DFT results

## orthorhombic Li2 Pb1 Sn2 (space group Cmmm), compare: mixture
GGA-PBE results
Eg (PBE): 0.00 eV